Crystal; Space group; Functional; Remark; Result; observed
Sc₂Se₂S; C2/m, #12; r2SCAN; -; "electronic permittivity 7.99; ionic permittivity 12.3; refractive index 2.83; birefringence 0.148; reflectance below the gap 0.228; electronic polarisability 19.8 Å³ per formula unit"; -
LaWBO6; P21; HSE06; -; "electronic permittivity 3.60; refractive index 1.90; birefringence 0.048; reflectance below the gap 0.096; electronic polarisability 12.8 Å³ per formula unit"; -
K2MnS2; Ibam; r2SCAN+rVV10 and HSE06; -; "electronic permittivity 3.53; ionic permittivity 3.24; refractive index 1.88; birefringence 0.158; reflectance below the gap 0.093; electronic polarisability 14.3 Å³ per formula unit"; -
Sr₃O₂(PO₄); Cmc2₁, #36; r2SCAN and HSE06; -; "electronic permittivity 4.64; ionic permittivity 5.50; refractive index 2.15; birefringence 1.297; reflectance below the gap 0.134; electronic polarisability 21.0 Å³ per formula unit"; -
AgV2F12; P-1; HSE06; -; "electronic permittivity 2.77; refractive index 1.66; birefringence 0.119; reflectance below the gap 0.062; electronic polarisability 17.0 Å³ per formula unit"; -
PtS2; R-3m; r2SCAN and r2SCAN+rVV10; -; "electronic permittivity 12.8; ionic permittivity 1.05; refractive index 3.58; birefringence 1.179; reflectance below the gap 0.318; electronic polarisability 11.0 Å³ per formula unit"; -
BaSnF4; P4/nmm; r2SCAN and r2SCAN+rVV10; -; "electronic permittivity 3.10; ionic permittivity 21.5; refractive index 1.76; birefringence 0.109; reflectance below the gap 0.076; electronic polarisability 9.86 Å³ per formula unit"; -
K₂UO₄; I4/mmm, #139; HSE06; -; "electronic permittivity 3.25; refractive index 1.80; birefringence 0.165; reflectance below the gap 0.082; electronic polarisability 12.7 Å³ per formula unit"; -
LiTaO₃; Pnma, #62; r2SCAN; has imaginary modes; "electronic permittivity 4.56; refractive index 2.14; birefringence 0.451; reflectance below the gap 0.131; electronic polarisability 6.57 Å³ per formula unit; highest polar longitudinal frequency 897 cm-1"; LiTaO3 (R3c): electronic permittivity = 4.73 (single crystal, at 500 nm, in the basal plane, square of index near 500 nm, not long-wavelength limit), refractive index = 2.18, size of the birefringence = 0.006 (single crystal, at 589 nm)
TeS2; C2; HSE06; -; "electronic permittivity 7.91; refractive index 2.81; birefringence 0.869; reflectance below the gap 0.226; electronic polarisability 13.5 Å³ per formula unit"; -
Mg₂ZnO₃; Cc, #9; HSE06; -; "electronic permittivity 3.04; refractive index 1.74; birefringence 0.005; reflectance below the gap 0.074; electronic polarisability 6.86 Å³ per formula unit"; -
Al₂SbAs; P-4m2, #115; r2SCAN and r2SCAN+rVV10; -; "electronic permittivity 9.36; ionic permittivity 1.70; refractive index 3.06; birefringence 0.034; reflectance below the gap 0.257; electronic polarisability 18.1 Å³ per formula unit"; -